Calculated properties

With a mean-field microkinetic model on r2SCAN+rVV10//rev-vdW-DF2 (worse than guessing on published processes), we obtain for the thermal ALD cycle Ru(PF3)5 / purge / N2H4 / purge for Ru on Ru(0001) (doses: 10 Pa for 2 s then 100 Pa for 10 s, with 5 s purges) (remark: this model missed its lab check; no growth of Ru; that may be false, as this functional puts deposition too far uphill; not yet steady) a net number of Ru atoms deposited per unit area per cycle at 200 °C of 0.00 atoms/nm².